{"compound": "La5O2NS4", "space_group": "C2/m", "system": "vacant N site (Va_N), under the most favorable growth conditions for the defect", "method": "r²SCAN with HSE06 band edges", "remark": "further charges may be stable", "defect formation energy at the valence band maximum (q = +1) [eV]": -0.52}
{"compound": "Na2AuInCl6", "space_group": "P1", "method": "r²SCAN+rVV10", "EFG V_zz (Au) [×10²¹ V/m²]": -35.3, "EFG asymmetry parameter η at the Au site": 0.21, "size of the Au NMR quadrupolar coupling C_Q [MHz]": 467, "Au NQR frequency ν_NQR (highest line) [MHz]": 235}
{"compound": "chalcopyrite copper indium telluride", "system": "vacant Te site (Va_Te)", "method": "DD-RSH-CAM", "acceptor level (0/-1) above E_v [eV]": 1.08, "acceptor level (0/-1) below E_c [eV]": 0.26, "double acceptor level (-1/-2) above E_v [eV]": 1.09, "double acceptor level (-1/-2) below E_c [eV]": 0.25}
{"compound": "V3Ru3Ir2", "space_group": "Pmmm", "method": "DFT (r2SCAN)", "EFG V_zz (Ir) [×10²¹ V/m²]": -6.05, "EFG asymmetry parameter η at the Ir site": 0.68, "size of the Ir NMR quadrupolar coupling C_Q [MHz]": 119, "Ir NQR frequency ν_NQR (highest line) [MHz]": 64.1}
{"compound": "W3MoSe4S4", "space_group": "P-6m2", "system": "hole-type charge carriers", "method": "HSE06 with spin–orbit coupling", "maximum S²σ/τ at 300 K for abs(S) ≥ 100 μV/K [×10¹⁰ W/(m K² s)]": 2.1, "maximum S²σ/τ at 600 K for abs(S) ≥ 100 μV/K [×10¹⁰ W/(m K² s)]": 5.3, "maximum S²σ/τ at 900 K for abs(S) ≥ 100 μV/K [×10¹⁰ W/(m K² s)]": 17}
{"compound": "AlN/InxAl1−xN (x = 0.125) heterojunction grown on AlN(0001)", "method": "HSE06 with spin–orbit coupling", "remark": "this method failed a lab check: barrier for holes", "VBO (first layer − the second layer) [eV]": -0.226}
{"compound": "Ba2PdPtAu6", "space_group": "C2/m", "method": "DFT (r2SCAN)", "EFG V_zz (Pt) [×10²¹ V/m²]": -22.0, "EFG asymmetry parameter η at the Pt site": 0.34}
{"compound": "mercury(II) hydroxide nitrate", "space_group": "P21/c", "system": "vacant H site (Va_H)", "method": "r²SCAN+rVV10 with HSE06 band edges", "donor level (+1/0) above E_v [eV]": 1.19, "donor level (+1/0) below E_c [eV]": 2.60, "acceptor level (0/-1) above E_v [eV]": 1.48, "acceptor level (0/-1) below E_c [eV]": 2.30}
{"compound": "CaB4O6F2", "space_group": "P-1", "system": "at a temperature of 300 K", "method": "DFT (r2SCAN)", "frequency at which the normalised accumulated lattice thermal conductivity reaches 50% [1/cm]": 93}
{"compound": "2H-MoSe2", "space_group": "P63/mmc", "system": "electrons", "method": "HSE06 with spin–orbit coupling", "maximum S²σ/τ at 300 K for abs(S) ≥ 100 μV/K [×10¹⁰ W/(m K² s)]": 22}
{"compound": "Ba2HgO2At2", "space_group": "C2/m", "method": "r²SCAN+rVV10", "EFG V_zz (Hg) [×10²¹ V/m²]": -64.3, "EFG asymmetry parameter η at the Hg site": 0.13}
{"compound": "CoRhSi", "space_group": "P4/nmm", "method": "r²SCAN with spin–orbit coupling", "orbital contribution to the Co magnetic moment with spins oriented along [0 1 −0.59] [μB]": 0.064, "orbital contribution to the Rh magnetic moment with spins oriented along [0 1 −0.59] [μB]": 0.009, "local orbital moment on Rh for spin quantisation along the a axis [μB]": 0.009}
{"compound": "AlCrO4", "space_group": "Cmmm", "method": "DFT (r2SCAN)", "quadratic spin-wave dispersion coefficient [meV Å²]": 239, "A_ex [pJ/m]": 1.8}
{"compound": "fresnoite (Ba2TiSi2O8)", "system": "Al substitutional on Si (Al_Si), under the most favorable growth conditions for the defect", "method": "r²SCAN with HSE06 band edges", "defect formation energy E^f for a mid-gap Fermi level [eV]": 0.62}
{"compound": "IrTe2Cl", "space_group": "R3m", "system": "193Ir Mössbauer effect", "method": "r²SCAN+rVV10", "quadrupole splitting (QS) at the Ir site [mm/s]": 2.87, "EFG V_zz (Ir) [×10²¹ V/m²]": 18.6, "EFG asymmetry parameter η at the Ir site": 0.00}
{"compound": "CdBe2Se3", "space_group": "Fdd2", "method": "DFT (r2SCAN)", "polaron-renormalised hole mass [m0]": 0.80}